Task: estimate the r2SCAN result for the point defect Sc_{Zn} in cubic zinc dioxide (ZnO₂) [Pa3̄] (1-in-16 replacement).
Answer: total spin magnetic moment of the cell 1 Bohr magnetons and max. atomic spin moment m_s 0.109 Bohr magnetons

Q: What does r2SCAN give for the point defect Ag_{Si} in tetragonal tribarium silicate (Ba₃SiO₅) [I4/mcm] (1-in-4 replacement)?
A: The total spin magnetic moment of the cell is 1 Bohr magnetons and the max. atomic spin moment m_s is 0.239 Bohr magnetons.

Q: What does r2SCAN give for the point defect Y_{Ba} (8-fold site) in tetragonal Ba₂Sc₂O₅ [P4/mmm] (1-in-8 replacement) (remark: doubtful)?
A: The total spin magnetic moment of the cell is 0.185 Bohr magnetons and the max. atomic spin moment m_s is 0.008 Bohr magnetons.

Q: What does SCAN+rVV10 give for the neutral point defect V_{Mg} in monoclinic ordered MgIn₀.₅Al₁.₅O₄ [C2/m] (28-atom supercell)?
A: The total spin magnetic moment of the cell is 2 Bohr magnetons and the max. atomic spin moment m_s is 0.480 Bohr magnetons.

Task: estimate the PBEsol result for the point defect Ti_{In} in tetragonal ordered InP₀.₂₅As₀.₅Sb₀.₂₅ [I4̄2m] (1-in-16 replacement).
Answer: total spin magnetic moment of the cell 0.926 Bohr magnetons and max. atomic spin moment m_s 0.649 Bohr magnetons

Q: What does r2SCAN give for the point defect Sn_{As} in triclinic H₂InAsO₅ [P1̄] (1-in-4 replacement)?
A: The total spin magnetic moment of the cell is 1 Bohr magnetons and the max. atomic spin moment m_s is 0.653 Bohr magnetons.

Q: What does PBEsol give for a neutral Ba vacancy (9-fold site) in Ba2MgP2 [Cmc21] (30-atom cell) (remark: doubtful: the moment doesn't fit the electron count, so bands are partly filled on this k-mesh)?
A: The total spin magnetic moment of the cell is 0.575 Bohr magnetons and the max. atomic spin moment m_s is 0.128 Bohr magnetons.

Task: estimate the vdW-DF2 result for the neutral point defect Biᵢ in trigonal BaRhBiO₆ [P312] (27-atom supercell).
Answer: total spin magnetic moment of the cell 1 Bohr magnetons and max. atomic spin moment m_s 0.212 Bohr magnetons

Task: estimate the r2SCAN result for the point defect Ni_{B} in chalcopyrite CuBS₂ (1-in-10 replacement).
Answer: total spin magnetic moment of the cell 2.98 Bohr magnetons and max. atomic spin moment m_s 1.263 Bohr magnetons

Q: What does r2SCAN give for the point defect N_{O} in hexagonal caesium auride oxide (Cs₃AuO) [P6₃/mmc] (1-in-6 replacement)?
A: The total spin magnetic moment of the cell is 0.998 Bohr magnetons and the max. atomic spin moment m_s is 0.648 Bohr magnetons.

Task: estimate the r²SCAN+D3(BJ) result for the point defect Se_{Br} in orthorhombic beryllium dibromide (BeBr₂) [Ibam] (25% Se substitution).
Answer: total spin magnetic moment of the cell 1 Bohr magnetons and max. atomic spin moment m_s 0.502 Bohr magnetons

Task: estimate the r²SCAN+D4 result for the neutral point defect V_{Zn} (site 4 of 4) in monoclinic ordered Hg₀.₂Zn₀.₈S₀.₈Se₀.₂ [Cm] (30-atom supercell) (remark: doubtful: the moment doesn't fit the electron count, so bands are partly filled on this k-mesh).
Answer: total spin magnetic moment of the cell 1.556 Bohr magnetons and max. atomic spin moment m_s 0.227 Bohr magnetons

Task: estimate the AM05 result for the neutral point defect Al_{As} (site 3 of 3) in triclinic InAl₅As₆ [P1] (36-atom supercell) (remark: doubtful: the moment doesn't fit the electron count, so bands are partly filled on this k-mesh).
Answer: total spin magnetic moment of the cell 1.356 Bohr magnetons and max. atomic spin moment m_s 0.379 Bohr magnetons

Task: estimate the r2SCAN result for the neutral point defect Arᵢ in monoclinic molybdenum(V) fluoride (MoF₅) [C2/c] (36-atom supercell).
Answer: total spin magnetic moment of the cell 6 Bohr magnetons and max. atomic spin moment m_s 1.072 Bohr magnetons

Q: What does r²SCAN+rVV10 give for the point defect Mo_{Sn} in rhombohedral SnSb₂Te₄ [R3̄m] (1-in-4 replacement) (remark: doubtful: the moment doesn't fit the electron count, so bands are partly filled on this k-mesh)?
A: The total spin magnetic moment of the cell is 3.481 Bohr magnetons and the max. atomic spin moment m_s is 2.443 Bohr magnetons.

Task: estimate the r²SCAN+rVV10 result for the point defect Ag_{Cd} (next to 3 S and 1 Te) in trigonal Cd₂Zn₄S₃Te₃ [P3m1] (1-in-8 replacement) (remark: doubtful).
Answer: total spin magnetic moment of the cell 0.466 Bohr magnetons and max. atomic spin moment m_s 0.072 Bohr magnetons

Task: estimate the r2SCAN result for the point defect Sb_{Cd} in tetragonal Ag₂CdSiSe₄ [I4̄2m] (1-in-4 replacement) (remark: doubtful: the moment doesn't fit the electron count, so bands are partly filled on this k-mesh).
Answer: total spin magnetic moment of the cell 0.705 Bohr magnetons and max. atomic spin moment m_s 0.208 Bohr magnetons

Task: estimate the HSE06 result for the neutral point defect V_{As} (site 3 of 6) in monoclinic In₅AlAs₆ [Pm] (24-atom supercell) (remark: doubtful).
Answer: total spin magnetic moment of the cell 0.000 Bohr magnetons and max. atomic spin moment m_s 0.000 Bohr magnetons

Task: estimate the r²SCAN+rVV10 result for Co substituting for V in CaV2O4 [I41/amd] (1 in 8).
Answer: total spin magnetic moment of the cell 2 Bohr magnetons and max. atomic spin moment m_s 2.618 Bohr magnetons

Task: estimate the r²SCAN+rVV10 result for the neutral point defect V_{Tl} in tetragonal Cs₂TlCl₅ [I4mm] (32-atom supercell).
Answer: total spin magnetic moment of the cell 1 Bohr magnetons and max. atomic spin moment m_s 0.324 Bohr magnetons

Task: estimate the r²SCAN+D3(BJ) result for the point defect Sb_{Se} (site 3 of 8) in monoclinic ordered Hg₀.₁₂₅Zn₀.₈₇₅Se [Pm] (1-in-16 replacement) (remark: doubtful).
Answer: total spin magnetic moment of the cell 0.334 Bohr magnetons and max. atomic spin moment m_s 0.077 Bohr magnetons

Task: estimate the HLE17 result for the point defect Cd_{In} (site 2 of 2) in rhombohedral NaScIn₂Cl₆ [R3] (1-in-8 replacement).
Answer: total spin magnetic moment of the cell 1.006 Bohr magnetons and max. atomic spin moment m_s 0.400 Bohr magnetons

Task: estimate the r2SCAN result for a neutral O vacancy (site 1 of 2) in Mg2CoWO6 [R3] (40-atom cell).
Answer: total spin magnetic moment of the cell 10 Bohr magnetons and max. atomic spin moment m_s 2.580 Bohr magnetons

Q: What does vdW-DF2 give for Fe substituting for In in L12 Pt3In [Pm-3m] (1 in 8) (remark: doubtful)?
A: The total spin magnetic moment of the cell is 5.013 Bohr magnetons.